Relaxed structures from a DFT study of an ordered monolayer of the carboxylic acid C12H24O3 (R-COOH → RCOO* + ½ H2, R = 11-hydroxyundecyl) on bare Co(0001)

They can include metastable forms, forms that only their symmetry keeps from distorting, and reference structures, such as a clean host or a free molecule. Many lattices were held, and may come from another functional. Learned potentials proposed many of the starting structures, and made any amorphous part.

A slab (24 C, 28 Co, 46 H and 6 O atoms, net moment 45.8 μB), relaxed in rev-vdW-DF2 with the first 14 atoms held:
104
Lattice="-8.6217 -2.1333 0 0 -4.2666 0 0 0 42" pbc="T T F"
Co -6.158 -4.978 1
Co -3.695 -4.978 1
Co -7.39 -2.844 1
Co -4.927 -2.844 1
Co -2.463 -2.844 1
Co 0 -2.844 1
Co -1.232 -0.711 1
Co -7.39 -5.689 3.001
Co -6.158 -3.556 3.001
Co -3.695 -3.555 3.001
Co -1.232 -3.555 3.001
Co -4.927 -1.422 3.001
Co -2.463 -1.422 3.001
Co 0 -1.422 3.001
Co -8.61 -4.99 5.024
Co -6.169 -4.97 5.044
Co -3.686 -4.968 5.025
Co -4.919 -2.866 5.037
Co -2.474 -2.85 5.046
Co -7.358 -2.836 5.037
Co -1.229 -0.701 5.006
Co -8.618 -3.514 6.888
Co -4.918 -1.441 6.904
Co -2.441 -1.408 6.942
Co -7.396 -5.688 7.016
Co -6.143 -3.568 7.033
Co -3.695 -3.589 7.049
Co -1.234 -3.516 6.965
O -1.559 -2.359 8.652
O -7.55 -5.539 8.969
O -6.23 -3.706 8.984
O -3.495 -3.429 9.079
C -2.565 -2.656 9.435
C -6.959 -4.575 9.562
H -1.914 -1.115 10.712
C -2.56 -2.003 10.79
C -7.188 -4.427 11.046
H -3.586 -1.666 11.013
H -8.049 -3.737 11.156
H -7.511 -5.405 11.443
H -5.708 -2.9 11.453
H -1.129 -3.429 11.579
H -5.123 -4.549 11.666
C -5.997 -3.894 11.838
C -2.048 -2.915 11.915
H -2.794 -3.699 12.123
H -1.016 -1.325 12.944
C -1.745 -2.121 13.185
C -6.321 -3.843 13.329
H -7.154 -3.131 13.502
H -2.663 -1.597 13.517
H -6.706 -4.834 13.642
H -4.291 -4.148 14.003
H -0.296 -3.505 13.994
H -4.798 -2.45 14.015
C -5.145 -3.48 14.233
C -1.203 -2.967 14.334
H -1.938 -3.749 14.597
H -0.126 -1.368 15.312
C -0.865 -2.146 15.577
C -5.5 -3.614 15.714
H -5.923 -4.624 15.884
H -1.772 -1.599 15.907
H -6.312 -2.902 15.964
H -8.041 -5.648 16.422
H -3.498 -4.081 16.376
H -3.934 -2.377 16.573
C -4.328 -3.409 16.67
C -0.332 -2.975 16.744
H -1.069 -3.757 17.004
H -7.901 -3.496 17.73
C -0.02 -2.142 17.986
C -4.703 -3.687 18.125
H -5.138 -4.705 18.193
H -0.937 -1.597 18.29
H -5.507 -2.994 18.44
H -2.718 -4.257 18.756
H -7.199 -5.61 18.9
C -3.529 -3.583 19.095
H -3.106 -2.559 19.062
C -8.138 -5.09 19.177
H -0.248 -3.753 19.406
H -7.168 -3.457 20.224
C -7.92 -4.241 20.429
C -3.897 -3.935 20.538
H -4.334 -4.953 20.562
H -0.243 -1.58 20.655
H -4.693 -3.25 20.893
H -1.918 -4.576 21.132
H -2.239 -2.86 21.424
C -2.694 -3.866 21.475
H -6.454 -5.348 21.606
H -8.113 -5.962 21.716
C -7.514 -5.037 21.669
C -3.032 -4.182 22.929
C -7.748 -4.282 22.975
H -7.257 -3.292 22.956
H -3.455 -0.933 23.015
O -0.54 -2 23.153
H -3.803 -3.477 23.303
H -0.871 -1.103 23.48
H -1.398 -3.273 23.632
H -7.324 -4.845 23.828
O -1.886 -4.142 23.791

A slab (24 C, 28 Co, 46 H and 6 O atoms, net moment 45.9 μB), relaxed in rev-vdW-DF2 with the first 14 atoms held:
104
Lattice="-8.6217 -2.1333 0 0 -4.2666 0 0 0 42" pbc="T T F"
Co -6.158 -4.978 1
Co -3.695 -4.978 1
Co -7.39 -2.844 1
Co -4.927 -2.844 1
Co -2.463 -2.844 1
Co 0 -2.844 1
Co -1.232 -0.711 1
Co -7.39 -5.689 3.001
Co -6.158 -3.556 3.001
Co -3.695 -3.555 3.001
Co -1.232 -3.555 3.001
Co -4.927 -1.422 3.001
Co -2.463 -1.422 3.001
Co 0 -1.422 3.001
Co -8.59 -4.972 5.025
Co -6.174 -4.973 5.039
Co -3.689 -4.958 5.025
Co -2.478 -2.845 5.014
Co -1.213 -0.725 5.006
Co -4.924 -2.863 5.053
Co -7.376 -2.844 5.073
Co -1.248 -3.551 6.872
Co -4.923 -1.411 6.906
Co -2.469 -1.403 6.928
Co -6.136 -3.572 7.035
Co -3.657 -3.531 7.05
Co -0.044 -1.422 6.991
Co -7.406 -5.695 7.052
O -0.612 -1.055 8.86
O -7.768 -5.741 9.004
O -5.899 -3.655 8.969
O -3.681 -3.224 9.04
C -0.063 -0.074 9.493
C -4.839 -3.283 9.579
H -1.365 -3.184 10.632
C -0.631 -3.986 10.848
H -5.688 -1.887 10.84
C -5.079 -2.8 10.987
H -1.206 -0.58 11.225
H -7.591 -4.865 11.392
H -3.214 -1.785 11.41
H -5.765 -3.524 11.463
C -8.226 -5.634 11.87
C -3.908 -2.486 11.909
H -3.331 -3.403 12.131
H -7.56 -2.205 12.142
H -5.009 -5.216 12.95
H -0.837 -2.043 12.889
C -0.238 -2.938 13.141
C -4.455 -1.874 13.203
H -0.956 -3.673 13.555
H -5.214 -2.562 13.628
H -7.089 -4.009 13.798
H -2.657 -0.872 13.883
C -7.834 -4.715 14.219
C -3.43 -1.555 14.288
H -7.265 -5.623 14.498
H -2.897 -2.478 14.585
H -4.598 -4.254 15.213
H -0.376 -1.04 15.193
C -4.078 -5.183 15.518
C -8.458 -4.1 15.47
H -0.609 -2.654 15.868
H -4.87 -1.591 15.901
H -6.67 -3.107 16.181
H -2.302 -4.199 16.269
C -3.101 -4.867 16.648
C -7.452 -3.785 16.577
H -6.925 -4.713 16.873
H -2.589 -1.529 16.966
H -4.284 -3.289 17.539
H -8.618 -2.219 17.508
C -8.098 -3.149 17.808
C -3.769 -4.216 17.859
H -4.567 -4.885 18.239
H -0.267 -1.689 18.193
H -6.317 -2.167 18.548
H -2 -3.224 18.609
C -7.113 -2.836 18.933
C -2.797 -3.892 18.992
H -6.599 -3.765 19.246
H -2.282 -4.819 19.311
H -8.294 -5.527 19.824
H -3.984 -2.316 19.877
C -7.775 -2.184 20.147
C -3.463 -3.238 20.202
H -8.567 -2.854 20.534
H -4.253 -3.908 20.593
H -6.005 -5.44 20.883
H -1.692 -2.222 20.927
C -2.474 -2.9 21.318
C -6.791 -1.85 21.268
H -6.278 -2.766 21.615
H -1.956 -3.814 21.661
H -8.013 -4.544 22.126
H -3.684 -1.324 22.19
C -7.463 -5.447 22.452
C -3.136 -2.232 22.509
H -8.204 -6.129 22.915
H -3.876 -2.912 22.975
O -6.437 -5.091 23.402
O -2.1 -1.885 23.453
H -6.843 -4.537 24.092
H -2.495 -1.324 24.144

A slab (24 C, 28 Co, 46 H and 6 O atoms, net moment 45.9 μB), relaxed in rev-vdW-DF2 with the first 14 atoms held:
104
Lattice="-8.6217 -2.1333 0 0 -4.2666 0 0 0 42" pbc="T T F"
Co -6.158 -4.978 1
Co -3.695 -4.978 1
Co -7.39 -2.844 1
Co -4.927 -2.844 1
Co -2.463 -2.844 1
Co 0 -2.844 1
Co -1.232 -0.711 1
Co -7.39 -5.689 3.001
Co -6.158 -3.556 3.001
Co -3.695 -3.555 3.001
Co -1.232 -3.555 3.001
Co -4.927 -1.422 3.001
Co -2.463 -1.422 3.001
Co 0 -1.422 3.001
Co -6.151 -4.997 5.018
Co -3.713 -4.965 5.048
Co -2.457 -2.857 5.045
Co -7.386 -2.841 5.001
Co -4.897 -2.833 5.036
Co -0.006 -2.848 5.042
Co -1.227 -0.694 5.037
Co -8.602 -3.557 6.939
Co -6.163 -3.582 6.882
Co -2.454 -1.401 6.918
Co -7.395 -5.724 6.964
Co -3.686 -3.543 7.038
Co -4.935 -1.419 7.026
Co -1.232 -3.515 7.059
O -7.702 -2.603 8.662
O -5.187 -5.41 8.969
O -3.797 -3.63 8.995
O -1.014 -3.665 9.101
C -0.082 -0.175 9.451
C -4.575 -4.458 9.566
H -7.994 -3.811 10.749
C -0.078 -0.836 10.804
C -4.851 -4.275 11.041
H -1.086 -1.25 10.983
H -5.704 -3.568 11.097
H -5.205 -5.238 11.449
H -3.309 -2.803 11.388
H -7.364 -5.767 11.671
H -2.846 -4.449 11.833
C -8.297 -6.292 11.949
C -3.685 -3.728 11.861
H -0.45 -3.384 12.079
H -7.314 -3.565 13.098
C -4.098 -3.47 13.308
C -8.074 -2.778 13.26
H -4.93 -2.737 13.324
H -0.381 -1.179 13.543
H -4.509 -4.402 13.747
H -2.54 -2.037 13.751
H -6.747 -5.559 14.111
H -2.142 -3.702 14.207
C -2.965 -2.959 14.195
C -7.631 -6.151 14.42
H -8.424 -5.412 14.641
H -6.443 -3.347 15.474
C -3.414 -2.67 15.627
H -4.225 -1.915 15.607
C -7.291 -2.668 15.687
H -8.14 -3.325 15.953
H -3.864 -3.586 16.061
H -1.815 -1.287 16.083
C -2.292 -2.179 16.539
H -6.129 -5.36 16.623
H -1.501 -2.953 16.597
C -6.946 -1.791 16.891
H -7.814 -5.416 17.137
H -5.639 -3.19 17.891
C -2.767 -1.828 17.948
H -3.524 -1.022 17.885
C -6.542 -2.593 18.126
H -7.333 -3.329 18.36
H -3.289 -2.7 18.389
H -1.079 -0.555 18.416
C -1.639 -1.391 18.882
H -0.912 -2.221 18.992
H -5.486 -5.261 19.136
C -6.274 -1.736 19.362
H -7.179 -5.411 19.601
H -2.814 -4.362 20.151
H -4.954 -3.136 20.338
C -2.127 -0.958 20.265
C -5.864 -2.553 20.585
H -0.325 -4.107 20.716
H -2.731 -1.77 20.713
H -6.648 -3.3 20.807
C -0.982 -0.583 21.206
H -0.356 -1.471 21.415
H -4.798 -5.242 21.617
C -5.6 -1.705 21.829
H -6.504 -5.397 22.096
H -2.035 -3.341 22.345
C -1.455 -4.269 22.527
H -4.366 -3.238 22.738
C -5.186 -2.549 23.019
H -2.124 -0.712 23.054
O -0.285 -3.982 23.317
H -6.034 -3.165 23.367
H -0.543 -3.42 24.07
O -4.737 -1.667 24.075
H -4.631 -2.206 24.88

A slab (12 C, 16 Co, 23 H and 3 O atoms, net moment 26.6 μB), relaxed in rev-vdW-DF2 with the first 8 atoms held:
54
Lattice="-4.9267 0 0 0 -4.2666 0 0 0 42" pbc="T T F"
Co -2.463 -2.844 1
Co 0 -2.844 1
Co -3.695 -0.711 1
Co -1.232 -0.711 1
Co -3.695 -3.555 3.001
Co -1.232 -3.555 3.001
Co -2.463 -1.422 3.001
Co 0 -1.422 3.001
Co -2.475 -2.853 5.02
Co -1.218 -0.719 5.015
Co -4.904 -2.828 5.05
Co -3.712 -0.693 5.056
Co -1.225 -3.554 6.914
Co -2.465 -1.43 6.909
Co -0.032 -1.417 7.04
Co -3.659 -3.556 7.056
O -3.522 -3.813 9.021
O -0.115 -1.219 8.992
C -4.252 -0.421 9.604
C -4.126 -0.573 11.103
H -0.944 -1.827 11.253
H -3.358 -1.357 11.253
H -3.711 -3.907 11.521
C -0.492 -0.984 11.807
H -1.217 -0.15 11.751
H -4.471 -2.225 13.301
C -0.265 -1.386 13.265
H -2.051 -2.593 13.393
H -4.713 -0.552 13.819
C -1.55 -1.798 13.981
H -2.253 -0.943 13.996
H -0.639 -3.166 15.39
C -1.33 -2.301 15.408
H -3.15 -3.465 15.492
H -0.819 -1.518 16.002
C -2.627 -2.705 16.109
H -3.306 -1.832 16.153
H -1.758 -4.149 17.467
C -2.421 -3.264 17.517
H -4.274 -0.108 17.572
H -1.884 -2.518 18.135
C -3.728 -3.648 18.208
H -4.382 -2.757 18.273
H -2.898 -0.878 19.535
C -3.54 -4.246 19.602
H -0.499 -1.046 19.606
H -2.987 -3.532 20.242
C -4.866 -0.354 20.263
H -0.574 -3.724 20.385
H -4.056 -1.923 21.513
C -4.689 -1.022 21.613
O -1.073 -1.375 22.11
H -4.177 -0.339 22.32
H -0.968 -2.016 22.836

A slab (12 C, 16 Co, 23 H and 3 O atoms, net moment 26.8 μB), relaxed in rev-vdW-DF2 with the first 8 atoms held:
54
Lattice="2.4633 4.2666 0 -4.9267 0 0 0 0 42" pbc="T T F"
Co -2.463 1.422 1
Co 0 1.422 1
Co -1.232 3.555 1
Co 1.232 3.555 1
Co -3.695 0.711 3.001
Co -1.232 0.711 3.001
Co -2.463 2.844 3.001
Co 0 2.844 3.001
Co -2.45 1.415 5.026
Co -1.222 3.548 5.025
Co 1.217 3.56 5.042
Co -0.01 1.432 5.051
Co -3.679 0.709 6.913
Co -2.465 2.837 6.92
Co -1.214 0.699 7.031
Co -0.005 2.847 7.056
O -0.937 0.667 8.962
O -0.092 2.757 9.036
C -0.479 1.678 9.595
H -2.251 0.466 11.126
C -0.384 1.537 11.096
H 0.301 0.69 11.282
H 0.075 2.442 11.524
C -1.741 1.228 11.743
H -2.376 2.135 11.716
C -1.593 0.724 13.178
H -1.034 3.968 13.235
H 1.496 4.076 13.17
H -1.034 1.464 13.784
C -2.922 0.409 13.863
H -3.536 1.329 13.922
H 0.321 3.158 15.191
H -2.201 3.072 15.319
C -0.288 4.081 15.261
H -2.166 0.512 15.891
H -4.677 0.415 16.045
C -1.608 3.758 15.956
H -0.824 2.209 17.246
C -1.427 3.134 17.339
H -3.336 2.122 17.398
C -2.744 2.806 18.038
H -0.83 3.816 17.976
H 1.576 3.728 18.131
H -1.924 1.276 19.33
H 0.485 1.093 19.426
C -2.563 2.176 19.419
C -3.885 1.79 20.078
H -2.019 2.879 20.076
H 0.409 2.691 20.193
H -3.008 0.271 21.349
C -3.693 1.132 21.438
O 0.012 0.587 21.976
H -0.571 1.328 22.225
H -3.24 1.849 22.15

A slab (12 C, 16 Co, 23 H and 3 O atoms, net moment 26.9 μB), relaxed in rev-vdW-DF2 with the first 8 atoms held:
54
Lattice="2.4633 4.2666 0 -4.9267 0 0 0 0 42" pbc="T T F"
Co -2.463 1.422 1
Co 0 1.422 1
Co -1.232 3.555 1
Co 1.232 3.555 1
Co -3.695 0.711 3.001
Co -1.232 0.711 3.001
Co -2.463 2.844 3.001
Co 0 2.844 3.001
Co -2.46 1.409 5.034
Co -1.222 3.554 5.035
Co 1.222 3.561 5.041
Co -0.002 1.44 5.053
Co -2.461 2.804 6.919
Co -3.702 0.698 6.973
Co -1.21 0.706 6.998
Co 0.004 2.871 7.042
O -0.064 0.493 8.712
O 0.053 2.717 9.08
C 0.081 1.524 9.498
H -1.629 0.136 10.977
H -4.015 0.326 11.027
C 0.25 1.206 10.958
H 0.73 2.055 11.471
C -1.104 0.875 11.609
H -1.733 1.786 11.622
C -0.93 0.331 13.027
H -2.768 3.684 12.985
H -0.371 3.572 13.103
H -0.358 1.056 13.639
C -2.244 0.001 13.731
H -2.858 0.92 13.82
H 1.038 2.735 15.017
C 0.422 3.651 15.114
H -1.48 2.623 15.195
H -1.448 0.076 15.743
C -0.881 3.303 15.831
H -1.492 4.221 15.946
H -0.06 1.742 17.086
C -0.67 2.66 17.201
H -2.569 1.632 17.269
H -0.071 3.338 17.838
C -1.976 2.313 17.91
H -2.588 3.229 18.019
H -1.136 0.774 19.18
H -3.657 0.584 19.293
C -1.778 1.67 19.283
C -3.094 1.273 19.949
H -1.233 2.369 19.943
H 1.199 2.171 20.082
H 0.266 4.008 21.189
C -2.887 0.596 21.297
O -4.101 0.037 21.836
H -2.431 1.305 22.015
H 0.25 0.772 22.121

A slab (12 C, 20 Co, 23 H and 3 O atoms, net moment 32.9 μB), relaxed in rev-vdW-DF2 with the first 10 atoms held:
58
Lattice="-6.1583 -2.1333 0 0 -4.2666 0 0 0 42" pbc="T T F"
Co -3.695 -4.978 1
Co -4.927 -2.844 1
Co -2.463 -2.844 1
Co 0 -2.844 1
Co -1.232 -0.711 1
Co -4.927 -5.689 3.001
Co -3.695 -3.555 3.001
Co -1.232 -3.555 3.001
Co -2.463 -1.422 3.001
Co 0 -1.422 3.001
Co -3.697 -4.983 5.005
Co -4.939 -2.855 5.033
Co -2.449 -2.856 5.028
Co -0.019 -2.832 5.056
Co -1.207 -0.7 5.067
Co -4.911 -5.692 6.93
Co -3.702 -3.562 6.931
Co -2.487 -1.432 6.917
Co -1.263 -3.559 7.05
Co -6.13 -3.558 7.062
O -1.479 -3.848 8.99
O -6.152 -3.419 9.023
C -0.818 -0.495 9.598
H -2.621 -2.195 10.645
H -3.263 -4.827 10.889
C -1.102 -0.703 11.062
C -2.514 -1.284 11.263
H -0.346 -1.39 11.472
H -1.018 -4.004 11.591
H -4.306 -3.094 12.362
H -4.932 -5.734 12.659
C -2.776 -1.611 12.731
C -4.163 -2.193 12.99
H -2.01 -2.328 13.09
H -2.641 -4.965 13.344
H -5.938 -4.025 14.117
H -0.394 -0.262 14.426
C -4.394 -2.549 14.458
C -5.779 -3.125 14.743
H -3.623 -3.276 14.783
H -4.237 -1.648 15.082
H -1.405 -2.797 15.857
C -5.994 -3.487 16.212
H -1.99 -1.165 16.191
H -5.234 -4.229 16.526
C -1.228 -1.91 16.496
H -5.817 -2.596 16.843
H -3.055 -3.687 17.53
C -1.451 -2.295 17.958
H -3.612 -2.058 17.957
C -2.861 -2.832 18.202
H -0.7 -3.053 18.254
H -1.256 -1.417 18.602
C -3.09 -3.292 19.629
O -4.429 -3.818 19.718
H -2.349 -4.069 19.9
H -2.96 -2.442 20.331
H -4.532 -4.277 20.571

A slab (12 C, 20 Co, 23 H and 3 O atoms, net moment 32.9 μB), relaxed in rev-vdW-DF2 with the first 10 atoms held:
58
Lattice="-6.1583 -2.1333 0 0 -4.2666 0 0 0 42" pbc="T T F"
Co -3.695 -4.978 1
Co -4.927 -2.844 1
Co -2.463 -2.844 1
Co 0 -2.844 1
Co -1.232 -0.711 1
Co -4.927 -5.689 3.001
Co -3.695 -3.555 3.001
Co -1.232 -3.555 3.001
Co -2.463 -1.422 3.001
Co 0 -1.422 3.001
Co -3.706 -4.989 5.037
Co -2.459 -2.851 5.007
Co -1.215 -0.725 5.026
Co -6.128 -4.972 5.054
Co -4.939 -2.833 5.066
Co -3.686 -3.56 6.935
Co -1.262 -3.559 6.912
Co -2.468 -1.429 6.936
Co -0.027 -1.422 7.024
Co -4.898 -5.689 7.081
O -0.298 -1.136 8.937
O -4.984 -5.827 9.064
C -5.836 -2.354 9.586
H -2.13 -3.963 10.832
H -1.717 -1.409 10.916
C -0.01 -0.095 11.055
H -5.894 -5.483 11.391
C -1.477 -4.69 11.353
H -5.509 -2.934 11.599
H -3.403 -1.852 12.64
H -3.932 -4.433 12.683
C -1.789 -4.704 12.847
C -3.22 -5.148 13.142
H -1.606 -3.704 13.288
H -1.087 -1.126 13.359
H -5.064 -2.507 14.365
H -5.676 -5.122 14.515
C -3.518 -5.292 14.632
C -4.92 -5.825 14.919
H -3.377 -4.317 15.14
H -2.774 -1.711 15.084
H -0.521 -1.194 16.076
H -1.189 -3.842 16.303
C -5.186 -1.804 16.403
C -0.406 -0.267 16.672
H -4.411 -2.485 16.804
H -5.073 -5.122 16.962
H -2.127 -2.129 17.721
H -2.827 -4.794 18.037
C -0.665 -0.592 18.144
C -2.037 -1.231 18.361
H -6.03 -3.407 18.51
H -0.581 -3.934 18.747
H -4.268 -1.812 19.821
C -2.302 -1.645 19.802
O -3.512 -2.418 19.933
H -1.497 -2.304 20.168
H -2.338 -5.025 20.461

A slab (12 C, 20 Co, 23 H and 3 O atoms, net moment 32.9 μB), relaxed in rev-vdW-DF2 with the first 10 atoms held:
58
Lattice="-6.1583 -2.1333 0 0 -4.2666 0 0 0 42" pbc="T T F"
Co -3.695 -4.978 1
Co -4.927 -2.844 1
Co -2.463 -2.844 1
Co 0 -2.844 1
Co -1.232 -0.711 1
Co -4.927 -5.689 3.001
Co -3.695 -3.555 3.001
Co -1.232 -3.555 3.001
Co -2.463 -1.422 3.001
Co 0 -1.422 3.001
Co -6.139 -4.988 5.037
Co -2.47 -2.855 5.024
Co -1.223 -0.715 5.006
Co -3.716 -4.968 5.06
Co -4.904 -2.83 5.056
Co -1.22 -3.562 6.932
Co -2.438 -1.431 6.911
Co -0.011 -1.423 6.933
Co -3.663 -3.562 7.028
Co -4.952 -5.694 7.072
O -4.865 -5.571 9.044
O -3.39 -3.862 8.95
C -4.017 -4.783 9.582
H -1.59 -1.132 10.829
H -1.954 -3.678 10.975
C -3.699 -4.947 11.052
C -2.226 -4.672 11.372
H -4.005 -1.694 11.358
H -4.342 -4.237 11.611
H -0.287 -3.335 12.739
H -5.947 -2.897 12.721
C -1.928 -4.726 12.869
C -0.493 -4.321 13.2
H -2.133 -1.474 13.265
H -2.625 -4.048 13.402
H -4.79 -4.915 14.502
H -4.211 -2.315 14.598
C -0.209 -4.24 14.699
C -4.958 -5.88 15.02
H -0.946 -3.558 15.167
H -0.375 -0.964 15.167
H -3.177 -4.188 16.243
H -2.537 -1.555 16.439
C -4.7 -5.692 16.515
C -3.314 -5.126 16.816
H -5.467 -5.012 16.935
H -4.832 -2.391 17.041
H -1.576 -3.317 17.932
H -0.903 -0.666 18.23
C -3.067 -4.842 18.299
C -1.691 -4.226 18.553
H -3.857 -4.16 18.673
H -3.173 -1.513 18.878
C -1.455 -3.846 20.009
H -5.648 -5.872 20.108
O -0.229 -3.109 20.192
H -2.254 -3.173 20.363
H -1.464 -4.745 20.653
